Crystal	Space group	Case	Functional	Remark	Result
low-cristobalite SiO₂ (101) facet terminated by single silanols at 4.9/nm²	-	N atom (in C4H14N3Sn; bonded to 2 C and Sn; one of 2 alike) of the adsorbed product of the step O-Sn(NMe2)3* + NH3 → O-Sn(NH2)(NMe2)2* + HNMe2 (earlier: Sn(NMe2)4 binds at O-H and loses NMe2 as HNMe2), 0.61 nm⁻² coverage	HSE06 ΔSCF on r2SCAN+rVV10 geometries	its lab check passed, but had no case like this; the product may have lower forms	core-level N 1s binding energy (from the vacuum level of the adsorbate-free surface, calibrated to one measured line) 404.24 eV
In-Ga-Zn oxide (amorphous, 10:1:1 metal atomic ratio)	-	Zn atom (bonded to 4 O; 3.91 Å from the defect) at an O vacancy holding one H (charge -1; as H on metal; the missing O was bonded to 2 In and 1 Ga; nearest metals Ga at 2.0 Å, In at 2.7 Å, In at 3.0 Å, In at 3.1 Å and In at 3.4 Å)	HSE06 on r2SCAN geometries	such values missed their lab check; a learned potential made the glass; it may ionize in a larger cell; metals trap two of the electrons, and in HSE06 such forms are almost never as stable as charge +1; includes a lasting rearrangement of the glass	quadrupole coupling C_Q of ⁶⁷Zn 12.4 MHz
hafnium substituting for aluminum at the 180-degree domain wall on (101̄0) in wurtzite AlN	-	IDB* (zigzag), biaxial (0001) strain of +4%, defect charge state +1, areal density on the wall 1/(94 Å²)	r2SCAN+rVV10	-	shortest bond of Hf (at its best place at the wall) 2.05 Å; Bader charge of Hf (at its best place at the wall) 2.38 e; shortest bond of Hf (in its preferred domain) 2.05 Å; Bader charge of Hf (in its preferred domain) 2.37 e
F occupying the oxygen site in amorphous 4:1:1 In-Ga-Zn oxide	-	oxygen position formerly bound to four indium atoms at 2.13, 2.18, 2.26 and 2.32 Å, Fermi level at the bottom of the conduction band, relative to half a molecule each of F₂ and O₂	DD-PBE0	a learned potential made the glass; not checked against measurements; one site in one model; may include the glass's own relaxation	formation energy (charge +1) -0.78 eV
polar Pca2₁ phase of HfO₂ with 6.25 cat.% Y and compensating vacancies on 1.56% of O sites	-	(111) thin film under -2% biaxial strain, one quasirandom Hf₃₀Y₂O₆₃ supercell	r2SCAN meta-GGA	not checked against measurements	mean static permittivity (at fixed strain) 20.6; static permittivity normal to the film (at fixed strain) 21.8; mean optical permittivity 4.65; static permittivity along the long axis a (at fixed strain) 18.2; static permittivity along b (at fixed strain) 21.8; static permittivity along the polar axis c (at fixed strain) 21.9
non-crystalline Y₂O₃	-	reaction Y-O + H2O → Y-OH + H-O of one molecule with one Y-O bond, at one 2.27 Å bond picked for a low product and as typical, with the attacked Y bonded to 7 O, and the leaving O to 4 Y at angles of 93°, 123° and 133° to the bond	transition-state theory on r2SCAN+rVV10	not checked against measurements; a learned potential made the glass; other bonds change too; the attacked bond doesn't fully break; no tunnelling or back reaction	log10 of the prefactor in s⁻¹ (including the zero-point term, 25 °C) 13.7; log10 of the prefactor in s⁻¹ (including the zero-point term, 400 °C) 13.4; log10 of the prefactor in s⁻¹ (including the zero-point term, 900 °C) 13.4
bare RuAl (110) substrate	-	surface Ru atom (bonded to 6 Al and 4 Ru, and to C and O of the adsorbate; 0.1 Å above the adsorbate-free surface's top heavy atom; one of 3 alike) beside intact adsorbed tricarbonyl(2,3-dimethylbutadiene)ruthenium, 1.00 nm⁻² coverage	PBEsol ΔSCF on r2SCAN+rVV10 geometries	its lab check passed, but had no case like this; at best metastable, as a reacted form is lower	core-level Ru 3d5/2 binding-energy shift (relative to the substrate's own line) 0.26 eV
MoZn7	Fm-3m	-	rev-vdW-DF2	-	shortest Mo-Zn distance 2.747 Å; shortest Zn-Zn distance 2.747 Å